First-principles data

TM predicts that ScAl5N6 (P3m1) has a cell volume per atom of 11 A^3/atom.